Ti3Mn8Al (P3m1) by DFT (r2SCAN) → cell volume per atom 12.2 Å³/atom
tetragonal RhRuZr$_4$ (P4/mmm, #123) by SCAN → mean density of states in a window of roughly ±0.2 eV centred on E$_F$ 0.739 states/eV per atom
Cu7Ag (Fm-3m) by LAK (remark: doubtful: it includes the strain energy of another functional's geometry) → ΔE$_f$ 0.11 eV atom⁻¹
2H-TaTe$_2$ (P6$_3$/mmc, #194) by RPA@r2SCAN → ΔE$_f$ -0.42 eV atom⁻¹
VSnTaS6 (Cm) by vdW-DF-cx → mean density of states in a window of roughly ±0.2 eV centred on E$_F$ 0.435 states/eV per atom, degree of spin polarisation around E$_F$ 50.95 %, maximum atom-resolved spin moment 1.481 Bohr magnetons
tetragonal CoGaNi$_2$ (P4/mmm, #123), -1% (001) biaxial strain by DFT (PBEsol) → calculated electronic band gap 0.00 eV
monoclinic AlBrS (P2$_1$/m, #11) by HSE06+D3(BJ) → cell volume per atom 25.4 Å³/atom
rhombohedral O$_2$Y$_3$ (R$\bar{3}$m, #166) by OFR2 (remark: doubtful: the average over energy may be far from the value at the Fermi level itself, and can even change the other way) → mean density of states in a window of roughly ±0.2 eV centred on E$_F$ 0.782 states/eV per atom
SbAlCl$_{6}$ (C2/m), biaxially strained by +1% in the (010) plane, cell otherwise fixed by CHGNet 0.3.0+D3(BJ) (machine-learned potential) → total energy per atom referenced to zero strain 0.443 meV atom⁻¹, direction-averaged in-plane stress σ$_{ip}$ (positive for tension) 0.256 GPa
PdRu6 (R-3m) by DFT (PBEsol) → C33 609.9 GPa, C44 149.6 GPa, isotropic Poisson ratio (VRH) 0.262, aggregate compressional wave velocity V$_P$ 6.652 km/s, polycrystalline transverse sound velocity 3.778 km/s, θ$_D$ from the mean sound velocity 524.8 K
orthorhombic CoFe$_5$Ni$_6$ (Immm, #71), constrained to the Fe$_5$CoPt$_6$ lattice by DFT (r2SCAN) → magnetic moment 1.87 μB per atom
α-NbO$_2$ by DFT (PBEsol) (remark: without LO-TO splitting) → highest optical phonon frequency at Γ 747 cm-1
FeRhAl2 (P4/mmm) by DFT (LDA) → mean density of states in a window of roughly ±0.2 eV centred on E$_F$ 0.685 states/eV per atom, mean Fermi speed 3.179 10⁵ m/s, degree of spin polarisation around E$_F$ -46.79 %, maximum atom-resolved spin moment 0.393 Bohr magnetons
TaPtNi2 (P4/mmm) by SevenNet-l3i5 (machine-learned potential) (remark: without LO-TO splitting) → highest optical phonon frequency at Γ 212 cm-1
N-Nb$_2$O$_5$ (C2/m, #12), -1.2% (001) biaxial strain by hybrid DFT (HSE06) → effective mass of electrons 0.70 m0 [expt.: Nb2O5 (α): electron mass = 4 m_e (oxygen-deficient, n-type, Seebeck effect)]
tetragonal Cu$_8$Ru (I4/mmm, #139) by HISS → cell volume per atom 12.1 Å³/atom
rhombohedral Cd$_3$MgS$_4$ (R3m, #160) by hybrid DFT (HSE06) → lattice constant a 4.124 Å, length of lattice vector c 40.40 Å, calculated density 4.100 g cm⁻³, mean nearest-neighbour (NN) spacing 2.510 Å
trigonal BeCd$_5$S$_3$Se$_3$ (P3m1, #156) by DFT (PBEsol) → cell volume per atom 24.6 Å³/atom
B4As3N (P-43m) by DFT (LDA) → polycrystalline shear modulus in the Voigt-Reuss-Hill approximation 155.8 GPa, VRH-averaged elastic modulus E 362.5 GPa, C11 347.1 GPa, C12 95.92 GPa, C44 179.9 GPa
orthorhombic Nb$_3$Ta$_3$W$_2$ (Imm2, #44) by DFT (PBEsol) → calculated electronic band gap 0.00 eV
orthorhombic MoNb$_2$Se$_8$W (Pmm2, #25), +2.25% uniaxial deformation along [100], cell otherwise fixed by r2SCAN+D3(BJ) → mean nearest-neighbour (NN) spacing 2.561 Å, shortest Nb–neighbor distance in the first coordination shell 2.579 Å, first-shell Nb bond distance (max.) 2.592 Å
monoclinic Ca$_2$LaO$_6$Ru (C2/m, #12) by DFT (PBEsol) → magnetic moment 0.30 μB per atom
Pb4S2SeTe (R-3m), R-3m order with 40% unlike pairs by hybrid DFT (HSE06) → calculated electronic band gap 0.94 eV
orthorhombic Ge$_2$PbSi (Pmm2, #25), constrained to the SnSiGe$_2$ lattice by DFT (LDA) → calculated electronic band gap 0.00 eV